With DFT-r2SCAN, we obtain for rocksalt LaTe a volumetric mass density of 6.46 g/cm3, a cohesive energy (E_coh) of 4.94 eV atom⁻¹ and a DOS at the Fermi level of 0.714 per eV per atom. In experiments on LaTe (Fm-3m), the density is 6.68 g/cm³ (cubic, theoretical density).

With r2SCAN+rVV10, we obtain for Pd2Sb [Cmc21, No. 36] a volumetric mass density of 10.69 g/cm3, an energy above the lowest-energy combination of other phases of -3 meV per atom, a cohesive energy (E_coh) of 4.35 eV atom⁻¹ and a DOS at the Fermi level of 0.23 per eV per atom. Experiment gives it a density of 10.694 g/cm³ (naldrettite, calculated from X-ray cell).

With DFT-r2SCAN, we obtain for Hg3SbO4(BO3) [Pna21] a volumetric mass density of 7.90 g/cm3, an energy above the lowest-energy combination of other phases of 185 meV per atom and a cohesive energy (E_coh) of 3.54 eV atom⁻¹.

With DFT-r2SCAN, we obtain for bridgmanite (MgSiO3) [Pnma] a volumetric mass density of 4.10 g/cm3, an energy above the lowest-energy combination of other phases of 201 meV per atom and a cohesive energy (E_coh) of 5.85 eV atom⁻¹. Experiment gives it a density of 4.108 g/cm³ (orthorhombic perovskite).

With DFT-r2SCAN, we obtain for Cu3Se2 [P-421m, No. 113] a volumetric mass density of 6.68 g/cm3, an energy above the lowest-energy combination of other phases of -29 meV per atom, a cohesive energy (E_coh) of 3.54 eV atom⁻¹ and a DOS at the Fermi level of 0.77 per eV per atom. Experimentally, it has a density of 6.604 g/cm³ (umangite, X-ray density).

Calculations on Ca2CoSi2O7 [P-421m] with r2SCAN+U yield a volumetric mass density of 3.33 g/cm3 and an energy above the lowest-energy combination of other phases of 15 meV per atom.

With DFT-r2SCAN, we obtain for ThTa2O7 [Imma, No. 74] a volumetric mass density of 8.50 g/cm3, an energy above the lowest-energy combination of other phases of 107 meV per atom and a cohesive energy (E_coh) of 7.51 eV atom⁻¹.

Calculations on CaMgPd [Pnma] with r2SCAN+rVV10 yield a volumetric mass density of 4.28 g/cm3, an energy above the lowest-energy combination of other phases of -22 meV per atom, a cohesive energy (E_coh) of 3.40 eV atom⁻¹ and a DOS at the Fermi level of 0.40 per eV per atom.

Calculations on CoCN2 [P63/mmc, No. 194] with DFT-r2SCAN yield a volumetric mass density of 4.04 g/cm3, an energy above the lowest-energy combination of other phases of 109 meV per atom and a cohesive energy (E_coh) of 5.38 eV atom⁻¹.

Calculations on Li2PdGa [F-43m] with DFT-r2SCAN yield a volumetric mass density of 5.71 g/cm3, an energy above the lowest-energy combination of other phases of -22 meV per atom, a cohesive energy (E_coh) of 3.06 eV atom⁻¹ and a DOS at the Fermi level of 0.34 per eV per atom.

With r2SCAN+rVV10, we obtain for Ag2InTe3 [Cc, No. 9] a volumetric mass density of 6.10 g/cm3, an energy above the lowest-energy combination of other phases of 53 meV per atom, a cohesive energy (E_coh) of 2.91 eV atom⁻¹ and a DOS at the Fermi level of 0.47 per eV per atom.

Calculations on Mg2Zr [I4/mmm, No. 139] with DFT-r2SCAN yield a volumetric mass density of 3.48 g/cm3, an energy above the lowest-energy combination of other phases of 13 meV per atom and a DOS at the Fermi level of 0.35 per eV per atom.

With DFT-r2SCAN, we obtain for La5Au3 [P63/mcm, No. 193] a volumetric mass density of 8.85 g/cm3, an energy above the lowest-energy combination of other phases of 41 meV per atom, a cohesive energy (E_coh) of 4.40 eV atom⁻¹ and a DOS at the Fermi level of 0.96 per eV per atom.

With r2SCAN+rVV10, we obtain for AgCuZnGeTe4 [I-4, No. 82] a volumetric mass density of 5.99 g/cm3, an energy above the lowest-energy combination of other phases of 24 meV per atom and a cohesive energy (E_coh) of 3.04 eV atom⁻¹.

With r2SCAN+rVV10, we obtain for Sr2NBr [R-3m] a volumetric mass density of 4.62 g/cm3, an energy above the lowest-energy combination of other phases of -117 meV per atom and a cohesive energy (E_coh) of 4.09 eV atom⁻¹.

Calculations on Al4CO4 [Cmc21, No. 36] with r2SCAN+rVV10 yield a volumetric mass density of 2.76 g/cm3, an energy above the lowest-energy combination of other phases of 26 meV per atom and a cohesive energy (E_coh) of 6.31 eV atom⁻¹.

With DFT-r2SCAN, we obtain for orthorhombic TmVO3 a volumetric mass density of 8.17 g/cm3 and an energy above the lowest-energy combination of other phases of -27 meV per atom.

With r2SCAN+rVV10, we obtain for ScSbS3 [R-3m, No. 166] a volumetric mass density of 3.80 g/cm3 and a cohesive energy (E_coh) of 4.42 eV atom⁻¹.

Calculations on Ga2SiTe [I-42d, No. 122] with DFT-r2SCAN yield a volumetric mass density of 4.75 g/cm3, an energy above the lowest-energy combination of other phases of 25 meV per atom and a cohesive energy (E_coh) of 3.35 eV atom⁻¹.

With DFT-HSE06, we obtain for CaTm2Se4 [Pnma, No. 62] a volumetric mass density of 6.31 g/cm3 and an energy above the lowest-energy combination of other phases of 6 meV per atom. As measured, CaTm2Se4 (rhombohedral) has a density of 5.99 g/cm³ (X-ray).

With DFT-r2SCAN, we obtain for LiLa3Ge3 [Cmcm, No. 63] a volumetric mass density of 5.82 g/cm3, an energy above the lowest-energy combination of other phases of 81 meV per atom, a cohesive energy (E_coh) of 4.39 eV atom⁻¹ and a DOS at the Fermi level of 0.50 per eV per atom.

With r2SCAN+rVV10, we obtain for CrB-type SrSi a volumetric mass density of 3.51 g/cm3, an energy above the lowest-energy combination of other phases of -50 meV per atom, a cohesive energy (E_coh) of 3.95 eV atom⁻¹ and a DOS at the Fermi level of 0.29 per eV per atom. In experiments on it, the density is 3.47 g/cm³ (CrB type (CaSi isotype), single crystal, X-ray density).

Calculations on NaBa4Al2B8O18Br3 [P42nm] with DFT-r2SCAN yield a volumetric mass density of 4.01 g/cm3, an energy above the lowest-energy combination of other phases of -14 meV per atom and a cohesive energy (E_coh) of 6.23 eV atom⁻¹.

With optB86b-vdW, we obtain for Bi3Te4 [P-3m1, No. 164] a volumetric mass density of 7.78 g/cm3, an energy above the lowest-energy combination of other phases of -1 meV per atom and a DOS at the Fermi level of 0.01 per eV per atom.

Calculations on 15R-ZnS [R3m] with r2SCAN+rVV10 yield a volumetric mass density of 4.18 g/cm3, an energy above the lowest-energy combination of other phases of -568 meV per atom and a cohesive energy (E_coh) of 3.35 eV atom⁻¹. In experiments on ZnS (phase not stated), the density is 4 g/cm³ (powder, typical pigment grade) and the cohesive energy is 3.16 eV per atom.

With DFT-r2SCAN, we obtain for InMoO4 [Cmmm, No. 65] a volumetric mass density of 6.32 g/cm3, an energy above the lowest-energy combination of other phases of 47 meV per atom and a cohesive energy (E_coh) of 5.19 eV atom⁻¹.

With r2SCAN+rVV10, we obtain for TlAgTe [Pnma, No. 62] a volumetric mass density of 8.79 g/cm3, an energy above the lowest-energy combination of other phases of -11 meV per atom and a cohesive energy (E_coh) of 2.92 eV atom⁻¹.

With DFT-r2SCAN, we obtain for B2 ZrCo [Pm-3m, No. 221] a volumetric mass density of 7.54 g/cm3, an energy above the lowest-energy combination of other phases of -128 meV per atom, a cohesive energy (E_coh) of 5.53 eV atom⁻¹ and a DOS at the Fermi level of 0.52 per eV per atom. Experiment gives it a density of 7.7 g/cm³.

With r2SCAN+rVV10, we obtain for HfSn15Te16 [R-3m] a volumetric mass density of 6.63 g/cm3, an energy above the lowest-energy combination of other phases of 68 meV per atom, a cohesive energy (E_coh) of 3.36 eV atom⁻¹ and a DOS at the Fermi level of 0.31 per eV per atom.

With DFT-r2SCAN, we obtain for Ti4C3 [C2/m, No. 12] a volumetric mass density of 4.65 g/cm3, a cohesive energy (E_coh) of 6.88 eV atom⁻¹ and a DOS at the Fermi level of 0.37 per eV per atom.

With DFT-r2SCAN, we obtain for Ba2CoF6 [I4/mmm, No. 139] a volumetric mass density of 5.51 g/cm3, an energy above the lowest-energy combination of other phases of 6 meV per atom and a cohesive energy (E_coh) of 5.11 eV atom⁻¹.

With DFT-r2SCAN, we obtain for Mg2HgZnS4 [I-42m, No. 121] a volumetric mass density of 4.07 g/cm3, an energy above the lowest-energy combination of other phases of 29 meV per atom and a cohesive energy (E_coh) of 3.26 eV atom⁻¹.